First-principles data

a Bi₄STe₅(100) slab [Cm] was studied in r2SCAN+rVV10, where its surface energy γ equals 0.15 J m-2.